First-principles data

According to transition-state theory on r²SCAN+rVV10 (no better than guessing on published processes), the initial uptake of tetrakis(dimethylamido)hafnium with no inhibitor on pristine Pt(111) compared to a-HfO₂ with a surface OH density of 6.7 per nm² (precursor pressure at the surface 10 Pa) (remark: this method missed its lab check on sticking probabilities; first steps on ideal surfaces, not a film's selectivity; one patch of a glass that a learned potential made; this approach missed its lab check on selectivity; uptake on Pt(111) may be too high) has a log10 of the uptake rate ratio of Pt(111) to HfO₂ at 150 °C of 0.0, a log10 of the uptake rate ratio of Pt(111) to HfO₂ at 250 °C of 0.0 and a log10 of the uptake rate ratio of Pt(111) to HfO₂ at 350 °C of 0.0.